compound & symmetry & functional & result \\
\hline
hexagonal RbTlSc2S4 & P-6m2 & HSE06 & c33 104.1 GPa; c44 27.12 GPa; Poisson's ratio (Hill) 0.254; aggregate compressional wave velocity VP 4.598 km s⁻¹; S-wave velocity of the polycrystalline material 2.640 km s⁻¹; ΘD (elastic) 303.6 K \\
Ta4C3P & R-3m & r2SCAN & c33 460.5 GPa; c44 133.1 GPa; Poisson's ratio (Hill) 0.279; aggregate compressional wave velocity VP 5.999 km s⁻¹; S-wave velocity of the polycrystalline material 3.321 km s⁻¹; ΘD (elastic) 476.6 K \\
rhombohedral MgCoNi3O8 & R-3m & r2SCAN & c33 124.6 GPa; c44 36.41 GPa; Poisson's ratio (Hill) 0.264; aggregate compressional wave velocity VP 6.464 km s⁻¹; S-wave velocity of the polycrystalline material 3.659 km s⁻¹; ΘD (elastic) 562.1 K \\
tetragonal YNb2Al4 & I4/mmm & HSE06 & c33 246.7 GPa; c44 85.07 GPa; Poisson's ratio (Hill) 0.211; aggregate compressional wave velocity VP 6.970 km s⁻¹; S-wave velocity of the polycrystalline material 4.217 km s⁻¹; ΘD (elastic) 525.2 K \\
tetragonal Hf3PdNi2 & P4/mmm & r2SCAN & c33 208.8 GPa; c44 41.51 GPa; Poisson's ratio (Hill) 0.395; aggregate compressional wave velocity VP 4.062 km s⁻¹; S-wave velocity of the polycrystalline material 1.690 km s⁻¹; ΘD (elastic) 223.3 K \\
MoPd3Si5 & P3m1 & r2SCAN & c33 192.0 GPa; c44 30.72 GPa; Poisson's ratio (Hill) 0.414; aggregate compressional wave velocity VP 5.290 km s⁻¹; S-wave velocity of the polycrystalline material 2.028 km s⁻¹; ΘD (elastic) 270.9 K \\
tetragonal NbTaGe & I4/mmm & HSE12s & c33 399.1 GPa; c44 51.03 GPa; Poisson's ratio (Hill) 0.351 \\
tetragonal ordered Mo3Sn0.5Si0.5 & P4/mmm & PBEsol & c33 304.9 GPa; c44 97.13 GPa; Poisson's ratio (Hill) 0.388; aggregate compressional wave velocity VP 5.712 km s⁻¹; S-wave velocity of the polycrystalline material 2.448 km s⁻¹; ΘD (elastic) 331.0 K \\
tetragonal Sc2Pd9Ga & P4/mmm & PBEsol & c33 221.1 GPa; c44 94.05 GPa; Poisson's ratio (Hill) 0.339; aggregate compressional wave velocity VP 5.008 km s⁻¹; S-wave velocity of the polycrystalline material 2.471 km s⁻¹; ΘD (elastic) 334.9 K \\
SiGe & P3m1 & r2SCAN & c33 194.7 GPa; c44 53.56 GPa; Poisson's ratio (Hill) 0.200; empirically estimated Vickers hardness 9.567 GPa; aggregate compressional wave velocity VP 6.560 km s⁻¹; S-wave velocity of the polycrystalline material 4.017 km s⁻¹ \\
tetragonal BeAg2GeO4 & I-4 & PBEsol & c33 139.6 GPa; c44 11.80 GPa; Poisson's ratio (Hill) 0.423; aggregate compressional wave velocity VP 4.952 km s⁻¹; S-wave velocity of the polycrystalline material 1.805 km s⁻¹; ΘD (elastic) 269.2 K \\
Zr8Ru3Zn & P4/mmm & HSE06 & c33 187.0 GPa; c44 72.55 GPa; Poisson's ratio (Hill) 0.284; aggregate compressional wave velocity VP 5.350 km s⁻¹; S-wave velocity of the polycrystalline material 2.940 km s⁻¹; ΘD (elastic) 363.3 K \\